{"compound": "CuCo₈Sc₃", "space_group": "R3m", "method": "r2SCAN", "electric field gradient V_zz at Cu [×10²¹ V/m²]": 0.11, "Cu quadrupolar asymmetry parameter η_Q": 0.00, "size of the Cu NMR quadrupolar coupling C_Q [MHz]": 0.602, "highest nuclear quadrupole resonance frequency of copper [MHz]": 0.301}
{"compound": "InSrRbTe₃", "space_group": "Cmcm", "method": "r²SCAN+rVV10", "⟨q_Bader⟩(Rb) [e]": 0.81, "⟨q_Bader⟩(Sr) [e]": 1.48, "⟨q_Bader⟩(In) [e]": 0.73, "⟨q_Bader⟩(Te) [e]": -1.00}
{"compound": "CaBa₂B₆O₁₂", "space_group": "R3̄c", "method": "r2SCAN", "G [GPa]": 21.3, "Young modulus [GPa]": 56.6, "Poisson's coefficient ν": 0.33, "density [g/cm³]": 3.61, "bulk modulus [GPa]": 48.4, "universal anisotropy index A^U": 7.8}
{"compound": "ZnCo₂La", "space_group": "R3m", "method": "r2SCAN", "ε_1 at 633 nm": -0.59, "imaginary part of the relative permittivity at 633 nm": 21}
{"compound": "C₁₄H₁₄MnN₁₀", "space_group": "P1̄", "method": "r²SCAN+rVV10", "3d-projected electron count per Mn site in the occupied bands": 5.2, "DOS-weighted average of E − E_VBM over occupied Mn 3d states [eV]": -2.08, "2p-projected electron count per C site in the occupied bands": 2.6, "DOS-weighted average of E − E_VBM over occupied C 2p states [eV]": -5.98, "2p-projected electron count per N site in the occupied bands": 3.3, "DOS-weighted average of E − E_VBM over occupied N 2p states [eV]": -5.34}
{"compound": "SnBaPoO₆", "space_group": "P312", "method": "HSE06", "calculated bandgap [eV]": 3.11}
{"compound": "C12H22CaO14", "space_group": "C2", "method": "r²SCAN+rVV10", "m_h* along b [mₑ]": 1.9, "hole effective mass at 7° from the a axis [mₑ]": 49}
{"compound": "CoNdSi", "space_group": "P4/nmm", "method": "r2SCAN", "average atomic basin volume of neodymium from Bader analysis [Å³]": 22.8, "average atomic basin volume of cobalt from Bader analysis [Å³]": 13.6, "average atomic basin volume of silicon from Bader analysis [Å³]": 20.8}